Simulation summary

intermetallic Sc2Cu3 (Fdd2, no. 43) was studied in r²SCAN, where its states at the Fermi level per eV per atom of its element (Sc 3d) equals 1.22 and its states at the Fermi level per eV per atom of its element (Cu 3d) equals 0.11.
Within r²SCAN, intermetallic TiCuAl (Cmcm, no. 63) is found to have a states at the Fermi level per eV per atom of its element (Ti 3d) of 1.03, a states at the Fermi level per eV per atom of its element (Cu 3d) of 0.091 and a states at the Fermi level per eV per atom of its element (Al 3p) of 0.17.
intermetallic Mg3Au (P63cm, no. 185) was studied in r²SCAN, where its states at the Fermi level per eV per atom of its element (Au 5d) equals 0.026.
Within r²SCAN, Ta6PtSb (tantalum platinum antimonide) (Pm-3, no. 200) is found to have a states at the Fermi level per eV per atom of its element (Ta 5d) of 1.32, a states at the Fermi level per eV per atom of its element (Pt 5d) of 0.68, a states at the Fermi level per eV per atom of its element (Sb 5s) of 0.018 and a states at the Fermi level per eV per atom of its element (Sb 5p) of 0.19.
Within r²SCAN, intermetallic Ba8RhPt2Zn (P2/m, no. 10) is found to have a states at the Fermi level per eV per atom of its element (Ba 5d) of 0.49, a states at the Fermi level per eV per atom of its element (Rh 4d) of 0.11, a states at the Fermi level per eV per atom of its element (Pt 5d) of 0.050 and a states at the Fermi level per eV per atom of its element (Zn 3d) of 0.002.
intermetallic Mg6NiRh2 (P42/mnm, no. 136) was studied in r²SCAN, where its states at the Fermi level per eV per atom of its element (Ni 3d) equals 0.73 and its states at the Fermi level per eV per atom of its element (Rh 4d) equals 0.53.
Within r²SCAN, intermetallic Y2Pd12Sn7 (P-3, no. 147) is found to have a states at the Fermi level per eV per atom of its element (Y 4d) of 0.71, a states at the Fermi level per eV per atom of its element (Pd 4d) of 0.17, a states at the Fermi level per eV per atom of its element (Sn 5s) of 0.036 and a states at the Fermi level per eV per atom of its element (Sn 5p) of 0.33.
S2Te4Zr3 (P3m1, no. 156) was studied in r2SCAN+rVV10, where its states at the Fermi level per eV per atom of its element (Zr 4d) equals 0.23, its states at the Fermi level per eV per atom of its element (Te 5s) equals 0.003, its states at the Fermi level per eV per atom of its element (Te 5p) equals 0.074 and its states at the Fermi level per eV per atom of its element (S 3p) equals 0.013.
PuAl2Si2 (Imma) was studied in r²SCAN, where its states at the Fermi level per eV per atom of its element (Pu 6d) equals 0.25, its states at the Fermi level per eV per atom of its element (Pu 5f) equals 1.05, its states at the Fermi level per eV per atom of its element (Al 3p) equals 0.094 and its states at the Fermi level per eV per atom of its element (Si 3p) equals 0.10.
Ca2Ru2Ga2C (calcium ruthenium gallium carbide) (C2/m, no. 12) was studied in r²SCAN, where its states at the Fermi level per eV per atom of its element (Ca 3d) equals 0.40, its states at the Fermi level per eV per atom of its element (Ru 4d) equals 0.81, its states at the Fermi level per eV per atom of its element (Ga 4s) equals 0.067, its states at the Fermi level per eV per atom of its element (Ga 4p) equals 0.49 and its states at the Fermi level per eV per atom of its element (C 2p) equals 0.20.
Within r²SCAN, Ca2Pd4Ga3Si (calcium palladium gallium silicide) (P-4m2, no. 115) is found to have a states at the Fermi level per eV per atom of its element (Ca 3d) of 0.45, a states at the Fermi level per eV per atom of its element (Pd 4d) of 0.30, a states at the Fermi level per eV per atom of its element (Ga 4s) of 0.067, a states at the Fermi level per eV per atom of its element (Ga 4p) of 0.60 and a states at the Fermi level per eV per atom of its element (Si 3p) of 0.51.
Y5BiSe5 (yttrium bismuth selenide) (C2/m, no. 12) was studied in r2SCAN+rVV10, where its states at the Fermi level per eV per atom of its element (Y 4d) equals 0.57, its states at the Fermi level per eV per atom of its element (Bi 6s) equals 0.003, its states at the Fermi level per eV per atom of its element (Bi 6p) equals 0.094 and its states at the Fermi level per eV per atom of its element (Se 4p) equals 0.054.
intermetallic MoPd3Pt3 (P63/m, no. 176) was studied in r²SCAN, where its states at the Fermi level per eV per atom of its element (Mo 4d) equals 1.00, its states at the Fermi level per eV per atom of its element (Pd 4d) equals 0.57 and its states at the Fermi level per eV per atom of its element (Pt 5d) equals 0.42.
CuIn4SbS8 (R3m) was studied in r²SCAN, where its states at the Fermi level per eV per atom of its element (Cu 3d) equals 0.025, its states at the Fermi level per eV per atom of its element (In 5s) equals 0.001, its states at the Fermi level per eV per atom of its element (In 5p) equals 0.001, its states at the Fermi level per eV per atom of its element (Sb 5s) equals 0.045, its states at the Fermi level per eV per atom of its element (Sb 5p) equals 0.005 and its states at the Fermi level per eV per atom of its element (S 3p) equals 0.020.
Within r²SCAN, CHf2S (R3m, no. 160) is found to have a states at the Fermi level per eV per atom of its element (Hf 5d) of 0.14, a states at the Fermi level per eV per atom of its element (C 2p) of 0.021 and a states at the Fermi level per eV per atom of its element (S 3p) of 0.013.
U4Al7Si5 (uranium aluminum silicide) (I4/mmm, no. 139) was studied in r²SCAN, where its states at the Fermi level per eV per atom of its element (U 6d) equals 0.36, its states at the Fermi level per eV per atom of its element (U 5f) equals 1.40, its states at the Fermi level per eV per atom of its element (Al 3p) equals 0.17 and its states at the Fermi level per eV per atom of its element (Si 3p) equals 0.20.
intermetallic In6Ga3Sn (R32, no. 155) was studied in r²SCAN, where its states at the Fermi level per eV per atom of its element (In 5s) equals 0.11, its states at the Fermi level per eV per atom of its element (In 5p) equals 0.24, its states at the Fermi level per eV per atom of its element (Ga 4s) equals 0.092, its states at the Fermi level per eV per atom of its element (Ga 4p) equals 0.27, its states at the Fermi level per eV per atom of its element (Sn 5s) equals 0.086 and its states at the Fermi level per eV per atom of its element (Sn 5p) equals 0.32.
Au2Ge2Bi (I4/mmm) was studied in r²SCAN, where its states at the Fermi level per eV per atom of its element (Au 5d) equals 0.097, its states at the Fermi level per eV per atom of its element (Ge 4s) equals 0.081, its states at the Fermi level per eV per atom of its element (Ge 4p) equals 0.28, its states at the Fermi level per eV per atom of its element (Bi 6s) equals 0.015 and its states at the Fermi level per eV per atom of its element (Bi 6p) equals 0.62.
intermetallic MgAg2Ga (P4/mmm, no. 123) was studied in r²SCAN, where its states at the Fermi level per eV per atom of its element (Ag 4d) equals 0.051, its states at the Fermi level per eV per atom of its element (Ga 4s) equals 0.11 and its states at the Fermi level per eV per atom of its element (Ga 4p) equals 0.54.
Within r2SCAN+rVV10, As3La10Se7 (C2/m, no. 12) is found to have a states at the Fermi level per eV per atom of its element (La 5d) of 0.67, a states at the Fermi level per eV per atom of its element (La 4f) of 0.15, a states at the Fermi level per eV per atom of its element (As 4s) of 0.002, a states at the Fermi level per eV per atom of its element (As 4p) of 0.088 and a states at the Fermi level per eV per atom of its element (Se 4p) of 0.054.
Within r²SCAN, ScRh3Sb2 (scandium rhodium antimonide) (C2/m, no. 12) is found to have a states at the Fermi level per eV per atom of its element (Sc 3d) of 0.46, a states at the Fermi level per eV per atom of its element (Rh 4d) of 0.54, a states at the Fermi level per eV per atom of its element (Sb 5s) of 0.031 and a states at the Fermi level per eV per atom of its element (Sb 5p) of 0.23.
Within r²SCAN, intermetallic Ni2Cu5Ga (Pbam, no. 55) is found to have a states at the Fermi level per eV per atom of its element (Ni 3d) of 0.40, a states at the Fermi level per eV per atom of its element (Cu 3d) of 0.075, a states at the Fermi level per eV per atom of its element (Ga 4s) of 0.055 and a states at the Fermi level per eV per atom of its element (Ga 4p) of 0.32.
intermetallic SrAg8Al4 (I4/mmm, no. 139) was studied in r²SCAN, where its states at the Fermi level per eV per atom of its element (Sr 4d) equals 0.57, its states at the Fermi level per eV per atom of its element (Ag 4d) equals 0.046 and its states at the Fermi level per eV per atom of its element (Al 3p) equals 0.35.
Ba2Ga7Ge (barium gallium germanide) (P-4m2, no. 115) was studied in r²SCAN, where its states at the Fermi level per eV per atom of its element (Ba 5d) equals 0.16, its states at the Fermi level per eV per atom of its element (Ga 4s) equals 0.038, its states at the Fermi level per eV per atom of its element (Ga 4p) equals 0.20, its states at the Fermi level per eV per atom of its element (Ge 4s) equals 0.073 and its states at the Fermi level per eV per atom of its element (Ge 4p) equals 0.23.
Within r²SCAN, AgBiSn2S4 (P2/m) is found to have a states at the Fermi level per eV per atom of its element (Ag 4d) of 0.042, a states at the Fermi level per eV per atom of its element (Bi 6s) of 0.002, a states at the Fermi level per eV per atom of its element (Bi 6p) of 0.063, a states at the Fermi level per eV per atom of its element (Sn 5s) of 0.045, a states at the Fermi level per eV per atom of its element (Sn 5p) of 0.027 and a states at the Fermi level per eV per atom of its element (S 3p) of 0.056.
Within r²SCAN, intermetallic Pd8PtCu2 (C2/m, no. 12) is found to have a states at the Fermi level per eV per atom of its element (Pd 4d) of 1.31, a states at the Fermi level per eV per atom of its element (Pt 5d) of 1.56 and a states at the Fermi level per eV per atom of its element (Cu 3d) of 0.34.
Within r²SCAN, Hf4Co3Ni (R-3m) is found to have a states at the Fermi level per eV per atom of its element (Hf 5d) of 0.64, a states at the Fermi level per eV per atom of its element (Co 3d) of 0.28 and a states at the Fermi level per eV per atom of its element (Ni 3d) of 0.55.
Gd5Si3 (gadolinium silicide) (P63/mcm, no. 193) was studied in r²SCAN, where its states at the Fermi level per eV per atom of its element (Gd 5d) equals 0.38, its states at the Fermi level per eV per atom of its element (Gd 4f) equals 0.002 and its states at the Fermi level per eV per atom of its element (Si 3p) equals 0.063.
Within r²SCAN, intermetallic NiRu2Ir6 (C2/m, no. 12) is found to have a states at the Fermi level per eV per atom of its element (Ni 3d) of 1.18, a states at the Fermi level per eV per atom of its element (Ru 4d) of 0.91 and a states at the Fermi level per eV per atom of its element (Ir 5d) of 0.74.
Within r²SCAN, intermetallic Zr3CoNi (C2/m, no. 12) is found to have a states at the Fermi level per eV per atom of its element (Zr 4d) of 0.84, a states at the Fermi level per eV per atom of its element (Co 3d) of 0.51 and a states at the Fermi level per eV per atom of its element (Ni 3d) of 0.38.
W7Mo5 (Cmmm) was studied in r²SCAN, where its states at the Fermi level per eV per atom of its element (W 5d) equals 0.37 and its states at the Fermi level per eV per atom of its element (Mo 4d) equals 0.43.
NSbTi3 (Cmcm, no. 63) was studied in r²SCAN, where its states at the Fermi level per eV per atom of its element (Ti 3d) equals 1.10, its states at the Fermi level per eV per atom of its element (Sb 5s) equals 0.019, its states at the Fermi level per eV per atom of its element (Sb 5p) equals 0.19 and its states at the Fermi level per eV per atom of its element (N 2p) equals 0.056.